First-principles data

KLaHfTiO6 (space group F-43m) by DFT (PBE) (remark: doubtful: the cell and its end members may not have kept one structure) → energy of mixing from KLaTi2O6 and KLaHf2O6 in the Fm-3m structure 3.812 meV/atom